DFT results

At the HSE06 level, KSmF4 (Pnma) shows a calculated band gap of 5.55 eV.

According to HISS, the LaCrS3 (001) surface (Pnma) (13.0 Å film) has a calculated band gap of 1.46 eV.

According to HSE06+D3, a two-dimensional crystal of ordered Hf0.25Zr0.75Se2 (R-3m) (2 layers) has a calculated band gap of 1.06 eV.

According to optB86b-vdW, the ZrCuSn (010) surface (Pnma) (8.6 Å film) has a calculated band gap of 0.00 eV.

According to HSE06, the RhCo (110) surface (I41/amd) (7.7 Å film) has a calculated band gap of 0.00 eV.

At the PBEsol level, a (100) film of KAuBr3 (about 11 Å thick (on the ordered crystal's own axes), with Cl for the outermost Br) (remark: doubtful) shows a calculated band gap of 0.37 eV.

According to PBEsol, the Au6InSn3 (110) surface (Cmc21) (13.9 Å film) has a calculated band gap of 0.00 eV.

According to r2SCAN+D3(BJ)-ATM+SOC, CsCdBiBr6 (P312) has a calculated band gap of 2.83 eV.